Compound, Case, Functional, Remark, Reaction energy of the ligand's uptake [eV]
HfF₄ in amorphous form, "reaction Hf(acac)* + F* + Hacac(g) → Hf(acac)2* + HF(g) at a top Hf atom (originally bonded to 6 F), 1.39 nm^2 surface supercell", r2SCAN+rVV10, not checked against measurements; a state may be metastable; one site of one small amorphous model, -0.29
ZrF₄(100) in the β phase, "reaction Zr(CH3)3* + F* + Al(CH3)3(g) → Zr(CH3)4* + AlF(CH3)2(g) at a top Zr atom (originally bonded to 6 F), 1.54 nm^2 surface supercell", rev-vdW-DF2//r2SCAN+rVV10, not checked against measurements, 0.86
bare α-Al2O3(0001), "reaction Al* + Hacac(g) → Al(acac)* + H* (on O) at a top Al atom (originally bonded to 3 O), 1.37 nm² cell", RPBE//r2SCAN+rVV10, not checked against measurements, -1.68
bare hexagonal La2O3(0001), "reaction La(acac)* + Hacac(g) → La(acac)2* + H* (on O) at a top La atom (originally bonded to 6 O), 1.20 nm² cell", ωB97M-V//r2SCAN+rVV10, not checked against measurements; crowded by its periodic images, -2.33